Computed values

We ran r2SCAN+rVV10 on the reaction HF(g) → F(surface) + 1/2 H2(g) on Ir(111) carrying 0.25 ML fcc-site O in a (2×2) overlayer, with 15.7 F atoms per nm² adsorbed (1.02 nm² surface cell) (remark: this method missed its lab check; a rebuilt layer, which a real surface needn't reach) and found that its integral reaction energy at this coverage, averaged from zero coverage is 0.60 eV. We ran RPBE//r2SCAN+rVV10 on the reaction 1/2 I2(g) → I(surface) on I-covered TiN(100) at a coverage of 5.6 I atoms/nm², starting from the clean surface (0.71 nm² surface cell) (remark: not checked against measurements) and found that its integral reaction energy at this coverage, averaged from zero coverage is -1.07 eV and its interval-averaged reaction energy (coverage from 2.8/nm² to the current coverage) is -0.83 eV. We ran r2SCAN+rVV10 on the reaction H(g) → H(surface) on H-saturated 4H-SiC(000-1) (one H on each topmost C) after 2.0 H/nm² of adsorption (0.98 nm² surface cell) (remark: this method missed its lab check on metals; a rebuilt layer, which a real surface needn't reach; on the hexagonally stacked one of this polytype's two terraces) and found that its integral reaction energy at this coverage, averaged from zero coverage is -2.01 eV. When the reaction H2S(g) → S(surface) + H2(g) on S/Mo(211) with 8.3 S atoms nm⁻² adsorbed on the originally clean surface (0.97 nm² surface cell) is calculated with r2SCAN+rVV10 (remark: this method missed its lab check; a rebuilt layer, which a real surface needn't reach; r2SCAN+rVV10's magnetism here may be an artefact), the integral reaction energy at this coverage, averaged from zero coverage is -2.67 eV. When the reaction O(surface) + F2(g) → 2 F(surface) + 1/2 O2(g) on fluorinated anatase TiO2 (101) surface bearing 5.2 terminal F/nm² and 5.2 bridging F/nm², after 0.9 O/nm² were each substituted by 2 F (1.16 nm² surface cell) is calculated with rev-vdW-DF2//r2SCAN+rVV10 (remark: not checked against measurements; a rebuilt layer, which a real surface needn't reach), the integral reaction energy at this coverage, averaged from zero coverage is -3.20 eV. When the reaction H(g) → H(surface) on Ge(110), each top Ge atom capped by one H, after adsorption of 1.5 H nm⁻² (1.36 nm² surface cell) is calculated with HSE06//r2SCAN+rVV10 (remark: r2SCAN+rVV10 missed its lab check on metals; a rebuilt layer, which a real surface needn't reach), the integral reaction energy at this coverage, averaged from zero coverage is -1.96 eV. We ran r2SCAN+rVV10 on the reaction HF(g) → HF(surface, split or whole) on GaN(10-10) with one OH on each top Ga and one H on each top N, after adsorption of 6.1 HF per nm² (0.99 nm² surface cell) (remark: not checked against measurements; a rebuilt layer, which a real surface needn't reach) and found that its integral reaction energy at this coverage, averaged from zero coverage is -1.18 eV and its interval-averaged reaction energy (coverage from 4.1/nm² to the current coverage) is -1.01 eV. When the reaction 1/2 H2(g) → H(surface) on initially bare Co(0001), after adsorbing 4.8 H per nm² (0.63 nm² cell) is calculated with rev-vdW-DF2//r2SCAN+rVV10 (remark: r2SCAN+rVV10 missed its lab check), the integral reaction energy at this coverage, averaged from zero coverage is -0.52 eV and the interval-averaged reaction energy (coverage from 1.6/nm² to the current coverage) is -0.52 eV. We ran r2SCAN+rVV10 on the reaction N(g) → N(surface) on N/Rh(111) with 16.1 N atoms nm⁻² adsorbed on the originally clean surface (0.75 nm² surface cell) (remark: this method missed its lab check; a rebuilt layer, which a real surface needn't reach; r2SCAN+rVV10's magnetism here may be an artefact) and found that its integral reaction energy at this coverage, averaged from zero coverage is -4.44 eV. When the reaction OH(surface) + 1/2 F2(g) → F(surface) + 1/2 O2(g) + 1/2 H2(g) on OH-covered Si(111), one OH per surface Si, after OH→F exchange of 7.8 groups per nm² (1.15 nm² surface cell) is calculated with rev-vdW-DF2//r2SCAN+rVV10 (remark: r2SCAN+rVV10 missed its lab check on metals), the integral reaction energy at this coverage, averaged from zero coverage is -0.56 eV. We ran rev-vdW-DF2//r2SCAN+rVV10 on the reaction 1/2 S2(g) → S(surface) on S-covered ZrN(100) at a coverage of 14.3 S atoms/nm², starting from the clean surface (0.84 nm² surface cell) (remark: not checked against measurements; a rebuilt layer, which a real surface needn't reach; its electronic state is in doubt; the slab may be too thin) and found that its integral reaction energy at this coverage, averaged from zero coverage is -1.50 eV and its interval-averaged reaction energy (coverage from 9.5/nm² to the current coverage) is -0.38 eV. We ran r2SCAN+rVV10 on the reaction HCl(g) → Cl(surface) + 1/2 H2(g) on Cl/Pd(111) with 3.8 Cl atoms nm⁻² adsorbed on the originally clean surface (0.79 nm² surface cell) (remark: this method missed its lab check; its electronic state is in doubt; r2SCAN+rVV10's magnetism here may be an artefact) and found that its integral reaction energy at this coverage, averaged from zero coverage is -1.15 eV. When the reaction H2O(g) → O(surface) + H2(g) on initially bare InP(110), after adsorbing 2.0 O per nm² (1.47 nm² cell) is calculated with r2SCAN+rVV10 (remark: this method missed its lab check on metals; a rebuilt layer, which a real surface needn't reach), the integral reaction energy at this coverage, averaged from zero coverage is -0.38 eV. We ran rev-vdW-DF2//r2SCAN+rVV10 on the reaction O(surface) + 2 HBr(g) → 2 Br(surface) + H2O(g) on SrO-terminated tetragonal SrTiO3(001), initially bare, with 5.0 O per nm² each replaced by 2 Br (1.21 nm² surface cell) (remark: not checked against measurements; a rebuilt layer, which a real surface needn't reach) and found that its integral reaction energy at this coverage, averaged from zero coverage is -2.26 eV and its interval-averaged reaction energy (coverage from 2.5/nm² to the current coverage) is -1.54 eV. When the reaction 1/2 F2(g) → F(surface) on initially bare GaAs(110), after adsorbing 4.4 F per nm² (1.35 nm² cell) is calculated with HSE06//r2SCAN+rVV10 (remark: r2SCAN+rVV10 missed its lab check on metals; a rebuilt layer, which a real surface needn't reach), the integral reaction energy at this coverage, averaged from zero coverage is -3.36 eV and the interval-averaged reaction energy (coverage from 3.0/nm² to the current coverage) is -3.11 eV. We ran rev-vdW-DF2//r2SCAN+rVV10 on the reaction O(g) → O(surface) on O/Ag(111) with 4.6 O atoms nm⁻² adsorbed on the originally clean surface (0.86 nm² surface cell) (remark: r2SCAN+rVV10 missed its lab check; a rebuilt layer, which a real surface needn't reach) and found that its integral reaction energy at this coverage, averaged from zero coverage is -3.57 eV. We ran RPA@PBEsol//r2SCAN+rVV10 on the reaction HF(g) → HF(surface, split or whole) on (010) surface of α-MoO3 with 5.4 HF per nm² adsorbed on the clean surface (1.29 nm² surface cell) (remark: not checked against measurements; a rebuilt layer, which a real surface needn't reach; the slab may be too thin) and found that its integral reaction energy at this coverage, averaged from zero coverage is -0.31 eV. We ran r2SCAN+rVV10 on the reaction O(surface) + 2 HCl(g) → 2 Cl(surface) + H2O(g) on initially clean α-Al2O3(1-102) surface with 6.6 O atoms per nm² each replaced by 2 Cl (1.22 nm² surface cell) (remark: not checked against measurements; a rebuilt layer, which a real surface needn't reach) and found that its integral reaction energy at this coverage, averaged from zero coverage is -0.64 eV and its interval-averaged reaction energy (coverage from 4.1/nm² to the current coverage) is 0.23 eV. We ran HSE06//r2SCAN+rVV10 on the reaction HF(g) → HF(surface, split or whole) on HF-exposed a-HfO2 (initially 6.7 OH/nm²), HF uptake 0.8 nm⁻² (1.20 nm² surface cell) (remark: not checked against measurements; a rebuilt layer, which a real surface needn't reach; one patch of a glass that a learned potential made) and found that its integral reaction energy at this coverage, averaged from zero coverage is -1.15 eV. We ran rev-vdW-DF2//r2SCAN+rVV10 on the reaction OH(surface) + HBr(g) → Br(surface) + H2O(g) on β-Si3N4(0001) with 6.0 OH and 6.0 NH per nm², after replacing 4.0 OH per nm² by Br (1.50 nm² cell) (remark: not checked against measurements; the starting surface has a lower form) and found that its integral reaction energy at this coverage, averaged from zero coverage is 0.30 eV and its interval-averaged reaction energy (coverage from 2.0/nm² to the current coverage) is 0.30 eV. When the reaction NH3(g) → N(surface) + 3/2 H2(g) on N/W(110) with 1.2 N atoms nm⁻² adsorbed on the originally clean surface (0.85 nm² surface cell) is calculated with rev-vdW-DF2//r2SCAN+rVV10 (remark: r2SCAN+rVV10 missed its lab check), the integral reaction energy at this coverage, averaged from zero coverage is -1.11 eV. When the reaction HCl(g) → HCl(surface, split or whole) on rearranged form of bare monoclinic ZrO2(001), after adsorbing 11.2 HCl per nm² (1.07 nm² cell) is calculated with r2SCAN+rVV10 (remark: not checked against measurements; a rebuilt layer, which a real surface needn't reach), the integral reaction energy at this coverage, averaged from zero coverage is -1.23 eV and the interval-averaged reaction energy (coverage from 8.4/nm² to the current coverage) is -0.47 eV. When the reaction HBr(g) → HBr(surface, split or whole) on surface formed by adsorbing HBr on bare rutile SnO2(110) at an areal density of 1.6 nm⁻² (1.29 nm² surface cell) is calculated with rev-vdW-DF2//r2SCAN+rVV10 (remark: not checked against measurements; sensitive to the slab's thickness), the integral reaction energy at this coverage, averaged from zero coverage is -2.28 eV and the interval-averaged reaction energy (coverage from 0.8/nm² to the current coverage) is -2.30 eV. We ran RPBE//r2SCAN+rVV10 on the reaction 1/2 O2(g) → O(surface) on diamond(100)-(2×1), with one H on each dimer atom, after adsorbing 2.0 O per nm² (1.01 nm² cell) (remark: r2SCAN+rVV10 missed its lab check on metals; a rebuilt layer, which a real surface needn't reach) and found that its integral reaction energy at this coverage, averaged from zero coverage is -1.24 eV and its interval-averaged reaction energy (coverage from 1.0/nm² to the current coverage) is -1.39 eV. We ran RPBE//r2SCAN+rVV10 on the reaction Br(g) → Br(surface) on Br/Ru(10-10) with 6.5 Br atoms nm⁻² adsorbed on the originally clean surface (0.92 nm² surface cell) (remark: r2SCAN+rVV10 missed its lab check; r2SCAN+rVV10's magnetism here may be an artefact) and found that its integral reaction energy at this coverage, averaged from zero coverage is -2.85 eV. We ran rev-vdW-DF2//r2SCAN+rVV10 on the reaction S(g) → S(surface) on S/Au(100) with 11.9 S atoms nm⁻² adsorbed on the originally clean surface (1.34 nm² surface cell) (remark: r2SCAN+rVV10 missed its lab check; a rebuilt layer, which a real surface needn't reach) and found that its integral reaction energy at this coverage, averaged from zero coverage is -3.38 eV. When the reaction HF(g) → HF(surface, split or whole) on surface formed by adsorbing HF on bare rutile GeO2(110) at an areal density of 2.8 nm⁻² (1.07 nm² surface cell) is calculated with (RPA+rSE)@PBEsol//r2SCAN+rVV10 (remark: not checked against measurements; sensitive to the slab's thickness), the integral reaction energy at this coverage, averaged from zero coverage is -1.72 eV. When the reaction O(surface) + Br2(g) → 2 Br(surface) + 1/2 O2(g) on initially clean bixbyite Y2O3(111) with 4.6 O atoms per nm² each replaced by 2 Br (1.94 nm² surface cell) is calculated with r2SCAN+rVV10 (remark: not checked against measurements; a rebuilt layer, which a real surface needn't reach), the integral reaction energy at this coverage, averaged from zero coverage is -1.18 eV. When the reaction O(g) → O(surface) on initially bare Si0.5Ge0.5(100)-p(2×2) with buckled dimers after adsorption of 0.8 O per nm² (1.23 nm² surface cell) is calculated with r2SCAN+rVV10 (remark: this method missed its lab check on metals; a rebuilt layer, which a real surface needn't reach; one random arrangement of the alloy), the integral reaction energy at this coverage, averaged from zero coverage is -6.67 eV. We ran RPBE//r2SCAN+rVV10 on the reaction 1/2 H2(g) → H(surface) on initially bare NbN(100), after adsorbing 2.6 H per nm² (0.78 nm² cell) (remark: not checked against measurements) and found that its integral reaction energy at this coverage, averaged from zero coverage is 0.16 eV and its interval-averaged reaction energy (coverage from 1.3/nm² to the current coverage) is 0.17 eV. When the reaction 1/2 O2(g) → O(surface) on TiSi2(C54)(001), rearranged from the bare surface, at 11.5 adsorbed O per nm² (1.57 nm² surface cell) is calculated with rev-vdW-DF2//r2SCAN+rVV10 (remark: not checked against measurements; a rebuilt layer, which a real surface needn't reach; r2SCAN+rVV10's magnetism here may be an artefact), the integral reaction energy at this coverage, averaged from zero coverage is -4.04 eV and the interval-averaged reaction energy (coverage from 7.7/nm² to the current coverage) is -4.01 eV. When the reaction HF(g) → HF(surface, split or whole) on rearranged form of amorphous SiO2 with F, after adsorbing 4.1 HF per nm² (1.45 nm² cell) is calculated with HSE06//r2SCAN+rVV10 (remark: not checked against measurements; a rebuilt layer, which a real surface needn't reach; one patch of a glass that a learned potential made), the interval-averaged reaction energy (coverage from 2.8/nm² to the current coverage) is -0.63 eV.